First-principles data

When AlN (P63mc) with Te on 6.25% of the N sites (3.0×10²¹ cm⁻³) (periodic array of neutral dopants, at the undoped r2SCAN lattice, no spin-orbit coupling) is calculated with TASK on r2SCAN geometries (remark: not checked against measurements; the structure may be peculiar to so small a cell), the calculated average energy of the next-to-lowest majority-spin dopant-induced band in the gap, from the valence band edge is 0.82 eV, the calculated bottom of the second-lowest majority-spin impurity band in the gap above the valence band edge is 0.14 eV, the calculated maximum energy of the second-lowest majority-spin in-gap impurity band above the VBM is 1.38 eV, the filling fraction of the second-lowest in-gap impurity band in the majority-spin channel is 100 %, the share on Te of the second-lowest majority-spin impurity band in the gap is 47 % and the contribution from atoms neighbouring the Te impurity to the second-lowest-lying majority-spin defect band in the gap is 11 %.
When c-BN:Si (F-43m) with Si_N on 1.56% of N sites, 1.3×10²¹ cm⁻³ (periodic dopant array, charge state q = 0, cell fixed to the undoped r2SCAN lattice, local symmetry 3m, no SOC) is calculated with LAK on r2SCAN geometries (remark: not checked against measurements; another form is close in energy, and other methods may prefer it), the calculated average energy of the next-to-lowest majority-spin dopant-induced band in the gap, from the valence band edge is 1.62 eV, the calculated bottom of the second-lowest majority-spin impurity band in the gap above the valence band edge is 1.49 eV, the calculated maximum energy of the second-lowest majority-spin in-gap impurity band above the VBM is 1.81 eV, the filling fraction of the second-lowest in-gap impurity band in the majority-spin channel is 100 %, the share on Si of the second-lowest majority-spin impurity band in the gap is 26 % and the contribution from atoms neighbouring the Si impurity to the second-lowest-lying majority-spin defect band in the gap is 31 %.
When SiC (polytype 4H, P63mc) with 7.6×10²⁰ cm⁻³ of V impurities at 1.56% occupancy of the Si sublattice (periodic supercell, dopant charge state q = 0, k site next to 4 C, undoped r2SCAN cell parameters, site point group C<sub>s</sub>, SOC not included) is calculated with TASK on r2SCAN geometries (remark: not checked against measurements; another form is close in energy, and other methods may prefer it), the calculated average energy of the next-to-lowest majority-spin dopant-induced band in the gap, from the valence band edge is 1.91 eV, the calculated bottom of the second-lowest majority-spin impurity band in the gap above the valence band edge is 1.88 eV, the calculated maximum energy of the second-lowest majority-spin in-gap impurity band above the VBM is 1.94 eV, the filling fraction of the second-lowest in-gap impurity band in the majority-spin channel is 0.0 %, the share on V of the second-lowest majority-spin impurity band in the gap is 85 % and the contribution from atoms neighbouring the V impurity to the second-lowest-lying majority-spin defect band in the gap is 3 %.
When 4H-SiC (P63mc) with Mn on 2.78% of the Si sites (1.3×10²¹ cm⁻³) (periodic array of neutral dopants, site beside 4 C (quasi-cubic), at the undoped r2SCAN lattice, site symmetry 3m, no spin-orbit coupling) is calculated with r2SCAN (remark: not checked against measurements; another form is close in energy, and other methods may prefer it), the calculated average energy of the next-to-lowest majority-spin dopant-induced band in the gap, from the valence band edge is 1.54 eV, the calculated bottom of the second-lowest majority-spin impurity band in the gap above the valence band edge is 1.20 eV, the calculated maximum energy of the second-lowest majority-spin in-gap impurity band above the VBM is 1.67 eV, the filling fraction of the second-lowest in-gap impurity band in the majority-spin channel is 8 %, the share on Mn of the second-lowest majority-spin impurity band in the gap is 48 % and the contribution from atoms neighbouring the Mn impurity to the second-lowest-lying majority-spin defect band in the gap is 26 %.